DFT results

monoclinic Sr₂CaRhO₆ [P2₁/c] by r²SCAN → maximum spin moment within an atomic sphere 1.27 μB, splitting between spin-up and spin-down bands averaged over the top 1 eV of filled states 0.023 eV, mean spin-splitting energy over the first 1 eV of the unoccupied bands 0.011 eV, relative energy of the lowest-lying non-altermagnetic spin structure (lowest altermagnet taken as zero) -0.5 meV per magnetic atom
tetragonal LaCu₂PuO₂Te₂ [P4mm] by r²SCAN → maximum spin moment within an atomic sphere 4.36 μB
MgAlVS4 [Imma] by r²SCAN → maximum spin moment within an atomic sphere 1.74 μB, relative energy of the lowest-lying non-altermagnetic spin structure (lowest altermagnet taken as zero) -3.7 meV per magnetic atom
monoclinic Rb₂ScNpTe₄ [P2/m] by r²SCAN+rVV10 → maximum spin moment within an atomic sphere 3.82 μB